Computed values

HISS predicts that extra H atom at an interstitial site near the amorphous SiO2/amorphous InGaZnO4 interface (0.9 Å into the amorphous InGaZnO4 from interface 1, bonded to 1 O at charge +1, bonded to 2 Ga at charge -1) (remark: one site in one model; one charge is only metastable; the same calculation in HSE06 missed its lab check) has an ε(+1/0) − E_VBM, a-InGaZnO4 of 6.58 eV.

r2SCAN predicts that an In atom (neighbours O at 2.08, 2.08, 2.17, 2.22 and 2.29 Å; H at 2.38 Å; nearest metal Ga at 3.06 Å; 2.38 Å from the defect) at an O vacancy holding two H (charge +1; as H2; the missing O was bonded to 1 In and 2 Ga; nearest metals Ga at 1.9 Å, Ga at 2.2 Å, In at 2.4 Å, Ga at 3.3 Å and Ga at 3.6 Å) in amorphous indium-gallium oxide (1:5 In:Ga) (remark: a learned potential made the glass; this form is never the stable one in HSE06) has a local s spin magnetization inside the PAW sphere of 0.008 electrons, a p-electron spin moment of the atom within its PAW sphere of 0.009 electrons and a local d spin magnetization in the PAW sphere of 0.005 electrons.

a mean-field microkinetic model on rev-vdW-DF2 (worse than guessing on published processes) gives thermal ALD of Mo on Mo(110) using Mo(CO)6 and N2H4 (doses: 10 Pa for 2 s then 100 Pa for 10 s, with 5 s purges) (remark: this model missed its lab check; the model has no sink for the precursor's carbon, so any that stays limits growth; saturation is unsure, as dense layers rebuild the surface; unlimited, CVD-like growth from an endless supply of gas, with solid C favoured; the precursor alone deposits more if its residues can form a compound) a net growth per cycle (GPC) of Mo at 300 °C of 1900 atoms/nm².

ωB97M-V/SMD//B3LYP-D4 predicts that the cleavage of the Si-N bond in Si(NH2)3-NH2 (Si3N4 cluster model) by aqueous HF in the presence of HCl (3 further explicit waters, etchant at 1 mol/L, its parts already together, associative path) (remark: this method missed its lab check; ωB97M-V's Si-N barriers are far below those from measured etch rates) has a gas-phase electronic term ΔE‡_gas of the Gibbs energy of activation at 25 °C of 50.6 kJ mol⁻¹, a continuum solvation contribution to the Gibbs energy of activation at 25 °C of 16.1 kJ mol⁻¹, a ZPE contribution to ΔG‡ at 25 °C of -17.8 kJ mol⁻¹, a thermal enthalpy contribution to ΔG‡ at 25 °C of 4.8 kJ mol⁻¹ and a -TΔS term in the Gibbs free energy barrier at 25 °C of -12.4 kJ mol⁻¹.

PBEsol on rescaled r2SCAN geometries gives interstitial F in Pd2Si [P-62m] (under 1 bar of F2, if no compound forms) (remark: not checked against measurements; beyond the dilute limit, so only a formal value) a log₁₀ solubility of F (F/host atomic ratio) at 100 °C of 4.5, a log₁₀ solubility of F (F/host atomic ratio) at 400 °C of 0.6 and a log₁₀ solubility of F (F/host atomic ratio) at 800 °C of -1.2.

scalar-relativistic LDA gives an isolated system of one neutral niobium atom and one neutral silver atom (lowest electronic state found, head-on collision, by centre-of-mass energy) (remark: not checked against measurements) a minimum interatomic separation R_min in a collision at 1000 eV of 0.688 Å and a minimum interatomic separation R_min in a collision at 3000 eV of 0.487 Å.

RPBE//rev-vdW-DF2 gives the reaction Ru(C6H6)(chd)* → Ru(cyclo[CCHCHCHCHCH])(chd)* + H* on Ru(0001) precovered with 1.3 chd per nm² (1.59 nm² cell, chd: 1,3-cyclohexadiene) (remark: the search may have missed a lower arrangement of the layer) an ETS(covered) − ETS(clean), both relative to the gas phase of 0.55 eV.

detailed balance with unit sticking on rev-vdW-DF2 predicts that AlF3* on W(110) (remark: this method missed its lab check on binding energies) has a log10 of the desorption rate constant in s⁻¹ at 200 °C of -3.8, a log10 of the desorption rate constant in s⁻¹ at 300 °C of -0.3 and a log10 of the desorption rate constant in s⁻¹ at 400 °C of 2.2.